r²SCAN predicts that ZnIn₃Ga₃Ge₂ in P6̄2m, No. 189 has a mean Zn Bader volume of 17.0 Å3, a mean In Bader volume of 22.6 Å3, a mean Ga Bader volume of 18.9 Å3 and a mean Ge Bader volume of 22.6 Å3.
r²SCAN gives KPb₄O₈ in Cm, No. 8 a closest Pb–O contact distance of 2.15 Å and a closest K–O contact distance of 2.96 Å.